α-quartz-type GaAsO4 [P3121] | DD-r2SCANH with spin-orbit coupling | excess of the least direct gap over the band gap by DD-r2SCANH: 0.09 eV
monoclinic Cu2Se5Sr2Zr [C2/m] | r2SCAN+rVV10, harmonic | lowest optical phonon at Γ (negative if imaginary) by r2SCAN: 49 cm⁻¹ | highest phonon at Γ without the LO shift by r2SCAN: 221 cm⁻¹ | lowest phonon among the waves that double the cell (negative if imaginary) by r2SCAN: 33 cm⁻¹ | most imaginary phonon (negative, or 0 if there is none) by r2SCAN: 0 cm⁻¹ | top of the phonon spectrum by r2SCAN: 231 cm⁻¹ | mean phonon frequency by r2SCAN: 131 cm⁻¹
Ni2CuIn [I4/mmm] | r²SCAN | net magnetic moment: 0.00 μB per atom
tetragonal CdRb2SnTe4 [I-42m] | r2SCAN+rVV10 | bulk modulus: 20 GPa
half-Heusler MgPdSb [F-43m], (100) surface | r²SCAN | surface energy: 1.03 J/m²
tetragonal Al2CS [I-42d], Mg on the Al site | the study of a defect (r2SCAN, along one configuration coordinate) | width of the defect's emission band at half its height, at 300 K: 0.33 eV | defect's Huang-Rhys factor: 4.7
Y3MgZn4 [R-3m] | r2SCAN+rVV10 | elongation of the equilibrium shape: 1 | flatness of the equilibrium shape: 1.043 | mean surface energy of the equilibrium shape: 1.34 J/m² | formation energy of a 5 nm particle: -0.125 eV per atom | sphericity of the equilibrium shape: 0.97
tetragonal Ba2Br2CuO2 [I4/mmm] | r2SCAN+rVV10 | largest atomic moment: 0.49 μB | magnetisation: 0.00 T | lead of parallel spins over the best other order: -66 meV per magnetic atom